[r2SCAN+rVV10] PaON (space group Pnma), nonmagnetic calculation: theoretical density = 11.63 g/cm^3, E_coh per atom = 7.73 eV per atom
[DFT-r2SCAN] CrSbS (space group P213): theoretical density = 5.67 g/cm^3, E_hull (compound itself excluded from the hull) = 140 meV per atom, E_coh per atom = 3.47 eV per atom
[DFT-r2SCAN] BaMg2As2 (space group I4/mmm): theoretical density = 4.31 g/cm^3, E_hull (compound itself excluded from the hull) = 35 meV per atom, E_coh per atom = 3.36 eV per atom
[DFT-PBE] KGdGeSe4 (space group P21): theoretical density = 4.51 g/cm^3, E_hull (compound itself excluded from the hull) = -7 meV per atom, E_coh per atom = 3.82 eV per atom
[DFT-r2SCAN] Al8C3N4 (space group R-3m): theoretical density = 3.10 g/cm^3, E_hull (compound itself excluded from the hull) = 115 meV per atom, E_coh per atom = 5.57 eV per atom, density of states at the Fermi energy = 0.09 per eV per atom; vs lab value: density 3.05 g/cm³
[r2SCAN+rVV10] Y3ThPSe5 (space group P21/m): theoretical density = 6.25 g/cm^3, E_hull (compound itself excluded from the hull) = 22 meV per atom, E_coh per atom = 5.71 eV per atom
[DFT-PBE] half-Heusler TaIrSn: theoretical density = 13.51 g/cm^3, E_hull (compound itself excluded from the hull) = -101 meV per atom, E_coh per atom = 6.72 eV per atom
[DFT-PBE] LuWO4Cl (space group C2/m): theoretical density = 6.25 g/cm^3, E_hull (compound itself excluded from the hull) = 7 meV per atom, E_coh per atom = 6.36 eV per atom
[r2SCAN+rVV10] NaV2F6 (space group P-31m): theoretical density = 3.52 g/cm^3, E_coh per atom = 5.01 eV per atom
[DFT-r2SCAN] Zr2Pd3ZnIn2 (space group R3m): theoretical density = 9.29 g/cm^3, E_coh per atom = 4.38 eV per atom, density of states at the Fermi energy = 0.44 per eV per atom
[r2SCAN+U] RbCr2F6 (space group C2): theoretical density = 3.21 g/cm^3
[DFT-r2SCAN] Rb3CrS4 (space group P-421c): theoretical density = 2.90 g/cm^3, E_coh per atom = 3.31 eV per atom
[DFT-r2SCAN] RbKS (space group Pnma): theoretical density = 2.67 g/cm^3, E_hull (compound itself excluded from the hull) = -8 meV per atom, E_coh per atom = 2.76 eV per atom
[DFT-r2SCAN] Li5TiP3 (space group Imm2): theoretical density = 1.93 g/cm^3, E_hull (compound itself excluded from the hull) = -4 meV per atom, E_coh per atom = 3.42 eV per atom
[r2SCAN+U] LaBeFeO4 (space group P63): theoretical density = 5.02 g/cm^3, E_hull (compound itself excluded from the hull) = 210 meV per atom
[r2SCAN+rVV10] KNbTeO6 (space group Imma): theoretical density = 4.39 g/cm^3, E_hull (compound itself excluded from the hull) = -53 meV per atom, E_coh per atom = 5.11 eV per atom
[DFT-r2SCAN] ZrMnBe (space group Cmcm), nonmagnetic calculation: theoretical density = 6.39 g/cm^3, E_coh per atom = 4.24 eV per atom, density of states at the Fermi energy = 0.705 per eV per atom
[DFT-PBE] Be2Ti2O5 (space group C2/m): theoretical density = 3.93 g/cm^3, E_hull (compound itself excluded from the hull) = 45 meV per atom, E_coh per atom = 6.51 eV per atom, density of states at the Fermi energy = 0.31 per eV per atom
[DFT-r2SCAN] SrCaHf2O6 (space group Pmn21): theoretical density = 7.31 g/cm^3, E_hull (compound itself excluded from the hull) = 9 meV per atom, E_coh per atom = 7.01 eV per atom
[r2SCAN+U] β-BFO: theoretical density = 8.64 g/cm^3, E_hull (compound itself excluded from the hull) = 23 meV per atom; vs lab value: BiFeO3 (R3c): density 8.39 g/cm³ (polycrystal, X-ray)
[r2SCAN+rVV10] ScHfBe4C4 (space group P-3m1): theoretical density = 5.60 g/cm^3, E_coh per atom = 6.20 eV per atom, density of states at the Fermi energy = 0.205 per eV per atom
[r2SCAN+rVV10] Ac2ThSnS3 (space group Cc): theoretical density = 7.83 g/cm^3, E_hull (compound itself excluded from the hull) = 160 meV per atom, E_coh per atom = 5.68 eV per atom
[r2SCAN+U+rVV10] FeOsCl8 (space group P2/c): theoretical density = 3.66 g/cm^3, E_hull (compound itself excluded from the hull) = 0 meV per atom
[DFT-r2SCAN] NaCuVF6 (space group Pc): theoretical density = 3.85 g/cm^3, E_coh per atom = 4.41 eV per atom
[r2SCAN+rVV10] CsNa2Sb (space group Fm-3m): theoretical density = 3.90 g/cm^3, E_hull (compound itself excluded from the hull) = 38 meV per atom, E_coh per atom = 1.99 eV per atom
[r2SCAN+rVV10] VS4 (vanadium tetrasulfide) (space group P-1), nonmagnetic calculation: theoretical density = 2.75 g/cm^3, E_coh per atom = 4.06 eV per atom; vs lab value: VS4 (patronite, C2/c): density 2.81 g/cm³
[DFT-r2SCAN] AlB3O6 (space group P-1): theoretical density = 2.72 g/cm^3, E_hull (compound itself excluded from the hull) = 49 meV per atom, E_coh per atom = 6.63 eV per atom
[DFT-r2SCAN] TiMnPt (space group Pnma): theoretical density = 10.79 g/cm^3, E_hull (compound itself excluded from the hull) = 47 meV per atom, E_coh per atom = 5.19 eV per atom, density of states at the Fermi energy = 0.63 per eV per atom
[DFT-r2SCAN] Rb2KAu7 (space group Cmmm): theoretical density = 9.70 g/cm^3, E_hull (compound itself excluded from the hull) = -3 meV per atom, E_coh per atom = 2.95 eV per atom, density of states at the Fermi energy = 0.23 per eV per atom
[DFT-r2SCAN] Sc2Rh5ZnB2 (space group P4/mmm): theoretical density = 8.33 g/cm^3, E_hull (compound itself excluded from the hull) = 104 meV per atom, E_coh per atom = 5.58 eV per atom, density of states at the Fermi energy = 0.35 per eV per atom
[DFT-r2SCAN] CaMg2F6 (space group P63/mcm): theoretical density = 2.97 g/cm^3, E_hull (compound itself excluded from the hull) = 39 meV per atom, E_coh per atom = 5.13 eV per atom
[DFT-r2SCAN] TiAl3-type HfGa3: theoretical density = 9.59 g/cm^3, E_hull (compound itself excluded from the hull) = -37 meV per atom, E_coh per atom = 4.13 eV per atom, density of states at the Fermi energy = 0.24 per eV per atom